DFT results

non-crystalline In-Zn oxide of metal composition In:Zn = 1:1, In atom (bonded to 5 O; 3.26 Å from the defect) at interstitial H (charge -1; as a hydroxyl; nearest metals Zn at 2.5 Å, In at 2.6 Å, In at 2.7 Å, Zn at 2.8 Å and In at 2.8 Å) by HSE06 on r2SCAN geometries (remark: such values missed their lab check, which had only other elements; a learned potential made the glass; it may ionize in a larger cell; metals trap two of the electrons, and in HSE06 such forms are almost never as stable as charge +1; includes a lasting rearrangement of the glass) => QCC C_Q for In-115 191 MHz
amorphous InGaZnO_x (In/Ga/Zn molar ratio 2/1/3), In atom (bonded to 5 O; 2.89 Å from the defect) at interstitial H (charge +1; as a hydroxyl; nearest metals Zn at 2.3 Å, Zn at 2.4 Å, Ga at 2.5 Å, In at 2.9 Å and In at 2.9 Å) by LAK on r2SCAN geometries (remark: such values missed their lab check, which had only other elements; a learned potential made the glass) => QCC C_Q for In-115 174 MHz
underdense amorphous InGaZnO4 of density 4.75 g/cm³, In atom (bonded to 5 O and 1 H; to 5 O without the defect; 2.04 Å from the defect) at an O vacancy holding one H (charge +1; as H on metal; the missing O was bonded to 2 In, 1 Ga and 1 Zn; nearest metals Ga at 2.0 Å, In at 2.0 Å, In at 2.5 Å, Zn at 2.8 Å and Zn at 3.5 Å) by DFT-r2SCAN (remark: such values missed their lab check, which had only other elements; a learned potential made the glass) => QCC C_Q for In-115 331 MHz, quadrupole asymmetry parameter η 0.46
amorphous InGaZnO_x (In/Ga/Zn molar ratio 2/1/1), In atom (bonded to 7 O; to 6 O without the defect; 2.64 Å from the defect) at interstitial H (charge -1; as a hydroxyl; nearest metals Ga at 2.4 Å, In at 2.5 Å, In at 2.6 Å, Zn at 2.7 Å and In at 3.0 Å) by HSE06 on r2SCAN geometries (remark: such values missed their lab check, which had only other elements; a learned potential made the glass; it may ionize in a larger cell; metals trap two of the electrons, and in HSE06 such forms are almost never as stable as charge +1) => QCC C_Q for In-115 153 MHz
amorphous InGaZnO_x (In/Ga/Zn molar ratio 5/1/3), In atom (bonded to 6 O; 3.71 Å from the defect) at an O vacancy holding two H (charge +2; as one H on metal and a hydroxyl; the missing O was bonded to 3 In and 1 Zn; nearest metals In at 2.1 Å, In at 2.1 Å, In at 2.6 Å, Zn at 2.7 Å and In at 3.6 Å) by DFT-r2SCAN (remark: such values missed their lab check, which had only other elements; a learned potential made the glass; includes a lasting rearrangement of the glass) => QCC C_Q for In-115 104 MHz, quadrupole asymmetry parameter η 0.53
amorphous In-Ga-Zn oxide (In:Ga:Zn = 3:1:2), In atom (bonded to 6 O; 3.01 Å from the defect) at interstitial H (charge -1; as H on metal; nearest metals In at 1.8 Å, In at 2.0 Å, In at 2.8 Å, In at 3.0 Å and In at 3.4 Å) by LAK on r2SCAN geometries (remark: such values missed their lab check, which had only other elements; a learned potential made the glass; usually not the lowest form at this charge; includes a lasting rearrangement of the glass) => QCC C_Q for In-115 170 MHz
amorphous InGaZnO_x (In/Ga/Zn molar ratio 2/1/2), In atom (bonded to 5 O; 3.25 Å from the defect) at an O vacancy (charge 0; the missing O was bonded to 3 In; nearest metals In at 1.8 Å, In at 1.9 Å, In at 2.5 Å, In at 3.2 Å and Zn at 3.5 Å) by LAK on r2SCAN geometries (remark: such values missed their lab check, which had only other elements; a learned potential made the glass) => QCC C_Q for In-115 176 MHz
non-crystalline In-Ga oxide of metal composition In:Ga = 3:1, In atom (bonded to 5 O at 2.04 to 2.25 Å) (the higher in coupling of 2 such), defect-free, quenched sample 1 by r2SCAN with semicore states (remark: such values missed their lab check, which had only other elements; a learned potential made the glass) => QCC C_Q for In-115 257 MHz
amorphous InGaZnO_x (In/Ga/Zn molar ratio 5/1/6), In atom (with a share of the trapped electrons; neighbours O at 2.08, 2.16, 2.27 and 2.30 Å; nearest metal Ga at 2.85 Å; 1.77 Å from the defect) at an O vacancy (charge 0; the missing O was bonded to 1 In, 1 Ga and 2 Zn; nearest metals Ga at 1.7 Å, In at 1.8 Å, Zn at 1.9 Å, Zn at 2.8 Å and Zn at 2.9 Å) by DFT-r2SCAN (remark: such values missed their lab check, which had only other elements; a learned potential made the glass) => QCC C_Q for In-115 -166 MHz, quadrupole asymmetry parameter η 0.73
non-crystalline In-Zn oxide of metal composition In:Zn = 1:3, In atom (bonded to 4 O; to 5 O without the defect; 2.45 Å from the defect) at an O vacancy holding one H (charge +1; as H on metal; the missing O was bonded to 2 In and 2 Zn; nearest metals Zn at 1.8 Å, Zn at 2.3 Å, In at 2.5 Å, In at 2.6 Å and Zn at 2.8 Å) by DFT-r2SCAN (remark: such values missed their lab check, which had only other elements; a learned potential made the glass) => QCC C_Q for In-115 -152 MHz, quadrupole asymmetry parameter η 0.48
non-crystalline In-Ga oxide of metal composition In:Ga = 1:2, In atom (bonded to 6 O; to 5 O without the defect; 3.06 Å from the defect) at interstitial H (charge -1; as a hydroxyl; nearest metals Ga at 2.3 Å, Ga at 2.5 Å, In at 2.7 Å, Ga at 2.9 Å and In at 3.1 Å) by DFT-r2SCAN (remark: such values missed their lab check, which had only other elements; a learned potential made the glass; metals trap two of the electrons, and in HSE06 such forms are almost never as stable as charge +1; the sign means little, as η is near 1) => QCC C_Q for In-115 224 MHz, quadrupole asymmetry parameter η 0.98
non-crystalline In-Ga oxide of metal composition In:Ga = 1:1, In atom (bonded to 6 O at 2.17 to 2.24 Å), defect-free, quenched sample 3 by LAK on r2SCAN geometries (remark: such values missed their lab check, which had only other elements; a learned potential made the glass; the sign means little, as η is near 1) => QCC C_Q for In-115 -141 MHz
amorphous InGaZnO_x (In/Ga/Zn molar ratio 10/1/1), In atom (bonded to 6 O at 2.09 to 2.31 Å), defect-free, quenched sample 4 by HSE06 on r2SCAN geometries (remark: such values missed their lab check, which had only other elements; a learned potential made the glass) => QCC C_Q for In-115 -233 MHz
amorphous InGaZnO_x (In/Ga/Zn molar ratio 2/2/1), In atom (bonded to 6 O; 2.61 Å from the defect) at interstitial H (charge +1; as a hydroxyl; nearest metals Ga at 2.3 Å, Ga at 2.5 Å, Ga at 2.5 Å, In at 2.6 Å and Zn at 3.0 Å) by HSE06 on r2SCAN geometries (remark: such values missed their lab check, which had only other elements; a learned potential made the glass) => QCC C_Q for In-115 145 MHz
amorphous In-Zn oxide (In:Zn = 5:1), In atom (bonded to 6 O; 3.52 Å from the defect) at an O vacancy holding two H (charge 0; as two H on metals; the missing O was bonded to 3 In; nearest metals In at 2.0 Å, In at 2.1 Å, In at 2.3 Å, In at 2.8 Å and In at 3.3 Å) by DFT-r2SCAN (remark: such values missed their lab check, which had only other elements; a learned potential made the glass; the sign means little, as η is near 1) => QCC C_Q for In-115 -200 MHz, quadrupole asymmetry parameter η 0.97
amorphous In-Ga-Zn oxide (In:Ga:Zn = 1:1:2), In atom (neighbours O at 2.08, 2.10, 2.12 and 2.12 Å; H at 1.82 Å; nearest metal In at 3.08 Å; 1.82 Å from the defect) at interstitial H (charge -1; as H on metal; nearest metals In at 1.8 Å, In at 1.9 Å, Zn at 2.2 Å, Zn at 2.9 Å and Zn at 3.2 Å) by LAK on r2SCAN geometries (remark: such values missed their lab check, which had only other elements; a learned potential made the glass; usually not the lowest form at this charge; includes a lasting rearrangement of the glass; the sign means little, as η is near 1) => QCC C_Q for In-115 127 MHz, quadrupole asymmetry parameter η 0.90
amorphous InGaZnO_x (In/Ga/Zn molar ratio 4/2/3), In atom (bonded to 5 O at 2.03 to 2.31 Å), defect-free, quenched sample 4 by DFT-r2SCAN (remark: such values missed their lab check, which had only other elements; a learned potential made the glass) => QCC C_Q for In-115 237 MHz, quadrupole asymmetry parameter η 0.83
amorphous InGaZnO_x (In/Ga/Zn molar ratio 1/2/1), In atom (with a share of the trapped electrons; neighbours O at 2.09, 2.12 and 2.21 Å; nearest metal Ga at 2.56 Å; 6.19 Å from the defect) at interstitial H (charge -1; as a hydroxyl; nearest metals Zn at 2.3 Å, Ga at 2.4 Å, Zn at 2.9 Å, In at 2.9 Å and Ga at 3.0 Å) by HSE06 on r2SCAN geometries (remark: such values missed their lab check, which had only other elements; a learned potential made the glass; metals trap two of the electrons, and in HSE06 such forms are almost never as stable as charge +1; includes a lasting rearrangement of the glass) => QCC C_Q for In-115 -420 MHz, quadrupole asymmetry parameter η 0.54
amorphous In-Zn oxide (In:Zn = 2:1), In atom (bonded to 5 O; 3.90 Å from the defect) at interstitial H (charge +1; as a hydroxyl; nearest metals Zn at 2.3 Å, In at 2.6 Å, In at 2.7 Å, In at 2.8 Å and In at 2.8 Å) by DFT-r2SCAN (remark: such values missed their lab check, which had only other elements; a learned potential made the glass) => QCC C_Q for In-115 -261 MHz, quadrupole asymmetry parameter η 0.14
amorphous In-Ga-Zn oxide (In:Ga:Zn = 3:1:1), In atom (neighbours O at 2.08, 2.20, 2.22, 2.25 and 2.46 Å; H at 1.79 Å; nearest metal Zn at 2.87 Å; 1.79 Å from the defect) at interstitial H (charge -1; as H on metal; nearest metals In at 1.8 Å, Zn at 1.9 Å, Ga at 2.7 Å, In at 2.9 Å and In at 3.3 Å) by HSE06 on r2SCAN geometries (remark: such values missed their lab check, which had only other elements; a learned potential made the glass; usually not the lowest form at this charge) => QCC C_Q for In-115 -355 MHz, quadrupole asymmetry parameter η 0.64
In2O3 (amorphous), In atom (bonded to 6 O; to 5 O without the defect; 3.84 Å from the defect) at an O vacancy holding one H (charge +1; as H on metal; the missing O was bonded to 4 In; nearest metals In at 2.2 Å, In at 2.2 Å, In at 2.4 Å, In at 2.6 Å and In at 3.6 Å) by LAK on r2SCAN geometries (remark: such values missed their lab check, which had only other elements; a learned potential made the glass; includes a lasting rearrangement of the glass; the sign means little, as η is near 1) => QCC C_Q for In-115 258 MHz
non-crystalline In-Ga oxide of metal composition In:Ga = 2:1, In atom (bonded to 6 O; to 7 O without the defect; 2.65 Å from the defect) at interstitial H (charge -1; as a hydroxyl; nearest metals Ga at 2.4 Å, In at 2.6 Å, In at 2.6 Å, Ga at 2.8 Å and In at 2.9 Å) by HSE06 on r2SCAN geometries (remark: such values missed their lab check, which had only other elements; a learned potential made the glass; metals trap two of the electrons, and in HSE06 such forms are almost never as stable as charge +1) => QCC C_Q for In-115 230 MHz